Simulation summary

[r²SCAN] HfO2 in the tetragonal P42/nmc phase with 6.25% silicon substitution on the cation sublattice, -1% biaxial strain relative to the polar phase's (111) plane, lowest-energy orientation for this phase, one Hf30Si2O64 SQS cell (remark: the same calculation in r2SCAN+rVV10 missed its lab check; the tetragonal cell is distorted, and is tetragonal only on average; linear only in small fields; functionals disagree widely): εr^S (static, mean) = 33.3, static permittivity normal to the film at fixed strain, with its fourfold axis at about 55° to the film's normal = 33.8, smallest principal value of εr^S (static) = 19.5, intermediate principal static κ at fixed strain = 31.0, highest principal static k value at fixed strain = 49.3
[r²SCAN+rVV10] (101) surface of α-cristobalite SiO2 with 4.9 Q³ silanols/nm², band of the torsion of CH3 bonded to N (3 modes per cell) at the reacting site before the step O-Hf(C5H5)(NMe2)2* → O-HfH(C5H5)(NMe2)* + MeN=CH2 (earlier: HfCp(NMe2)3 binds at O-H and loses NMe2 as HNMe2), 1.6 nm² per periodic cell (remark: less sure, as it couples to atoms that were held): relative contribution of the named vibration to the band = 43 %
[B2GP-PLYP-D3(BJ)//ωB97X-D3(BJ)] gaseous RhMeF, name: fluoro(methyl)rhodium: Eel(quartet) − Eel(doublet) = 0.35 eV
[r²SCAN+rVV10] bare TiN(100), reaction [C4H9S]* + WCl5 → Cl* + [C4H9S]WCl4 at a full inhibitor layer of butanethiol (bound by BuSH → C4H9S* + ½ H2; 5.6 per nm²), 1.78 nm² cell (remark: not checked against measurements; from a constrained structure, not a true saddle; other bonds change too; the reference layer relaxed to a lower form; the top may be a constrained point on the way into the layer): transition-state energy relative to the separated reactants = 1.93 eV
[PBEsol at r²SCAN's lattice] zinc-blende GaAs, B-vacancy pair (BGa–VGa), charge -3, Cs symmetry, local vibrational mode: the 3rd highest of 3: harmonic wavenumber for a supercell of 64 lattice sites with single-k-point sampling = 452 cm^-1
[harmonic transition-state theory on rev-vdW-DF2] CH3CHCO(ads) → CH2CHCO(ads) + H(ads) on the Co(0001) surface (remark: this method missed its lab check on barriers): log10 of the rate constant of the forward reaction in s⁻¹ at 200 °C = 8.0, log10 of the rate constant of the forward reaction in s⁻¹ at 300 °C = 8.8, log10 of the rate constant of the forward reaction in s⁻¹ at 400 °C = 9.4, log₁₀(k_−1/s⁻¹), reverse step, per site with θ = 1 for each reacting adsorbate, T = 300 °C = 5.7, log10 of the reaction probability per incident gas molecule at 300 °C = 0.0
[PBE0-D3(BJ)//ωB97X-D3(BJ)] gas-phase MoO⁺ production via e⁻ + MoO(NH2) → MoO⁺ + NH2 + 2e⁻ (remark: not checked against measurements; a ground state's spin is unsure): 0 K thermochemical limit for the reaction = 11.54 eV
[r²SCAN+rVV10//rev-vdW-DF2] reaction Ni(tmeda)Cl2* + Al* → Ni(tmeda)Cl* + AlCl* on Al/Ni-terminated NiAl(110), tmeda: tetramethylethylenediamine (remark: this method puts whole depositions too far uphill): ΔE of reaction with adsorbates at infinite separation = -1.90 eV
[PBEsol ΔSCF on r²SCAN+rVV10 geometries] amorphous InGaZnO4 with 6.9 OH groups/nm², C atom (bonded to H, N and C; one of 2 alike) of intact adsorbed pyridine, 0.86 nm⁻² coverage (remark: not checked against measurements; one small patch, and a learned potential made the glass; the surface is metastable, as it has a lower form; a bond of the surface opens): core-level C 1s binding-energy shift (relative to C bonded to H, N and C in gaseous pyridine) = -0.49 eV
[ωB97M(2) with measured sublimation enthalpies and rev-vdW-DF2's formation energy of the solid] reaction Ta(CH3)3Cl2(g) + 2 SiCl4(g) + 13/2 H2(g) → TaSi2(s) + 3 CH4(g) + 10 HCl(g) (remark: the same calculation in ωB97M-V missed its lab check): ΔH_rxn(298 K) = 3.69 eV
[HSE06 ΔSCF on r²SCAN geometries] diamond-cubic Ge (space group Fd-3m), N on Ge's site next to S on Ge's site, at the measured lattice, charge +1, atom: N with 3 Ge at 1.94 to 1.95 Å, part of the defect (remark: such values missed their lab check; one k-point can split like atoms by about 0.3 eV): ΔEB(N 1s) relative to N_Ge (q = -1) = 0.57 eV
[HSE] beta-Si3N4 (space group P63/m), S on N's site, on the N site with 3 Si neighbours at a mean 1.73 Å, net spin 1 μB at charge 0 and 0 μB at charge -1 (remark: one charge is never the lowest (negative U)): (1-/0) CTL above the VBM = 3.65 eV, (1-/0) CTL below the CBM = 2.11 eV